Simulation summary

[r²SCAN] Sc4SbS2 (Cmcm), ε_biax = -1.5% in the (001) plane: cell length a = 3.754 Å, unit-cell edge length b = 11.95 Å, cell parameter along the c axis = 12.53 Å, crystallographic density D_x = 4.320 g/cc, avg. NN distance r_NN = 2.560 Å, minimum distance from Sb to its nearest neighbors = 2.868 Å
[LDA+SOC] PdZnIn4 (P4/mmm): D(E) averaged from about 0.2 eV below to about 0.2 eV above E_F = 0.357 states/eV per atom
[optPBE-vdW] Hf4MnFe3 (P4/mmm), at 2 GPa: D(E) averaged from about 0.2 eV below to about 0.2 eV above E_F = 0.592 states/eV per atom, largest local spin magnetic moment μ_spin = 0.001 μB
[MACE-MPA-0 (machine-learned potential)] In3Sc2P5 (R-3m) (remark: without LO-TO splitting): ω_max(Γ) = 272 cm⁻¹
[r²SCAN] Mg3MoN3 (Cmcm), ε_biax = +0.8% in the (001) plane: longest Mg–neighbour distance in the first coordination sphere = 2.293 Å, strain perpendicular to the (001) plane = -0.629 %
[r²SCAN] MnFe8Ni3 (Pmmm), at 2.5 GPa: longest Ni–neighbour distance in the first coordination sphere = 2.482 Å, relative change in volume ΔV/V_0 = -1.388 %
[rMS-RPBEl] Y2Pt3Pd3 (Pmmm): D(E) averaged from about 0.2 eV below to about 0.2 eV above E_F = 0.735 states/eV per atom
[PBEsol] YAuO2 (P63/mmc), ε_biax = +0.5% in the (0001) plane: cell length a = 3.551 Å, cell parameter along the c axis = 11.92 Å, crystallographic density D_x = 8.110 g/cc, avg. NN distance r_NN = 2.071 Å, minimum distance from Au to its nearest neighbors = 2.005 Å, longest Au–neighbour distance in the first coordination sphere = 2.005 Å
[rev-vdW-DF2] SnZr3S4Se4 (P3m1): calculated energy gap = 0.00 eV
[TM] In2GaSbAs4 (I-42m): D(E) averaged from about 0.2 eV below to about 0.2 eV above E_F = 0.257 states/eV per atom
[r²SCAN] tantalum monosulfide (TaS) (P63/mmc): elastic-constant Debye temperature T_D = 400.7 K
[evGW0@r2SCAN] Ca5Bi2O2 (P4/mmm), (001)-plane biaxial strain: +3.6%, cell clamped out of plane: calculated E_g (direct) = 2.393 eV, median optical transition energy = 5.204 eV
[PBEsol] Mg6SeS2Te3 (P31m), ε_biax = +0.5% in the (0001) plane: cell volume per atom = 28.3 Å³ per atom
[revPBE0] Cs4Ag2PAs (Amm2), ε_biax = -1.6% in the (100) plane: calculated energy gap = 2.38 eV
[HSE12] Fe3Cu4 (R3), ε_biax = +3% in the (10-10) plane: calculated energy gap = 0.00 eV
[PET-MAD-S 1.6 (machine-learned potential)] Cd6S2Se3Te (Pm), uniaxially strained by -0.8% along [001]: cell volume per atom = 28.5 Å³ per atom
[PBEsol] famatinite Cu3SbS4 (I-42m), +1.6% uniaxial strain along [110], other dimensions held: calculated energy gap = 0.00 eV [measured: unstrained Cu3SbS4 (famatinite, I-42m): band gap = 0.74 eV (298 K)]
[HSE06] Cs2CaZn2S4 (C2/m), uniaxially strained by -1% along [010]: average electron effective mass = 0.29 m_e
[r2SCAN+D3(BJ)] TaWS2Se2 (P-3m1): cell volume per atom = 19.9 Å³ per atom
[HSE06] ordered Ga0.5Al0.5As (P3m1), lattice fixed to that of GaAlP2: calculated energy gap = 1.90 eV
[r2SCAN+rVV10] Nb2CoAl4 (Cm), (010)-layered antiferromagnetic order: total magnetic moment per atom = 0.00 μB/atom
[r²SCAN] Sn3Si3C8 (R3m), at 1.5 GPa: relative change in volume ΔV/V_0 = -0.840 %
[r2SCAN+SOC] Ta2TiMo9 (Immm): D(E) averaged from about 0.4 eV below to about 0.4 eV above E_F = 0.525 states/eV per atom
[PBEsol] RuNiCu5Al (Pmm2): formation energy from the elements = -0.01 eV per atom
[PET-MAD-S 1.6 (machine-learned potential)] PdAuAl2 (Fm-3m): formation energy from the elements = -0.56 eV per atom
[HISS] Sr2UCu2S5 (C2/m), uniaxially strained by +2% along [001]: total magnetic moment per atom = 0.20 μB/atom
[MEAM (force field)] Cr8Co (I4/mmm): compression modulus = 188 GPa
[PBEsol+D3(BJ)] Rb3NaAu2Bi2 (Pm): average electron effective mass = 0.22 m_e
[LDA] PtP (R-3m), ε_biax = -1.5% in the (0001) plane: D(E) averaged from about 0.2 eV below to about 0.2 eV above E_F = 0.549 states/eV per atom, mean carrier speed at the Fermi energy = 5.976 10⁵ m/s
[DSH] C3H6N8 (P-1), P = 3 GPa: calculated energy gap = 6.65 eV
[SevenNet-l3i5 (machine-learned potential)] Ti2Co3Al2 (R3m): lowest zone-center optical phonon frequency (negative if imaginary) = 55.23 cm⁻¹
[LDA] Zr2Ti2CrN5 (Cm), ↑↑↓: calculated energy gap = 0.00 eV